Computed values

Within DFT-PBEsol, LaCuSb₂ (P4/nmm) (remark: without LO-TO splitting) is found to have a highest optical phonon frequency at Γ of 179 cm-1.
In the lab, In2O3 (Ia-3) shows a formation enthalpy of -930.9 kJ/mol (298 K). indium oxide (Pnma) was studied in vdW-DF2, where its formation energy equals -1.5 eV atom⁻¹.
Cd₃Pt₄Al (I4/mmm) was studied in r2SCAN+SOC, where its calculated VBM–CBM gap equals 0.0 eV.
LuScO2S (P4mm) was studied in DFT-r2SCAN, where its lowest optical-branch frequency at the BZ center (negative for an imaginary mode) equals 116.0 cm-1, its ε∞ (isotropic average) equals 4.649, its mean κ_lat (T = 300 K) equals 9.299 W m-1 K-1, its 300 K lattice thermal conductivity (LTC) transverse to the c axis equals 10.33 W m-1 K-1, its orientation-averaged phonon thermal conductivity at room temperature for isotopically pure material equals 9.313 W m-1 K-1 and its n_avg (long-wavelength limit, mean over directions) equals 2.156.
Within DFT-PBEsol, Sr6ZrO8 (Fm-3m) (at 8 GPa) is found to have a mean atomic volume of 16 Å³ per atom.
Within MS-B86bl, CrCo₅ (P4/mmm) (remark: doubtful: it includes the strain energy of another functional's geometry) is found to have a formation energy of 0.0 eV atom⁻¹.
Hf₂SiAs₃ (P4̄m2) was studied in DFT-PBEsol, where its phonon-limited basal-plane resistivity at room temperature equals 22.10 μΩ cm, its 300 K lattice-scattering resistivity along c equals 103.5 μΩ cm, its λe-ph equals 0.448 and its electronic mean free path ℓ at room temperature equals 7.822 nm.
Within PET-OMat-S (machine-learned potential), Y2Zn2Al4SiGe (Amm2) (remark: without LO-TO splitting) is found to have a highest optical phonon frequency at Γ of 359 cm-1.
Within PET-OMat-S (machine-learned potential), ZrTaRu₂ (P4/mmm) is found to have a Hill-averaged shear modulus GH of 55.61 GPa, a VRH Young's modulus of 152.5 GPa, an elastic constant C11 of 330.0 GPa, an elastic constant C12 of 143.8 GPa, an elastic constant C13 of 174.0 GPa and an elastic constant C33 of 193.8 GPa.
AuAgIn₄ (P4/mmm) was studied in PET-OMAD-S (machine-learned potential), where its Hill-averaged shear modulus GH equals 12.36 GPa, its VRH Young's modulus equals 34.73 GPa, its Poisson's ratio νH in the Hill approximation equals 0.405, its aggregate compressional wave velocity VP equals 2.926 km/s, its speed of sound (shear waves, polycrystal) equals 1.169 km/s and its θD^el equals 137.9 K.
B7P2As3Sb2 (R3m) was studied in DFT-PBEsol, where its low-frequency dielectric constant equals 11.
Within PET-OMat-S (machine-learned potential), MgIrCu₂ (P4/mmm) is found to have an elastic constant C44 of 101.6 GPa, a Poisson's ratio νH in the Hill approximation of 0.317, an aggregate compressional wave velocity VP of 4.568 km/s, a speed of sound (shear waves, polycrystal) of 2.364 km/s and a θD^el of 329.9 K.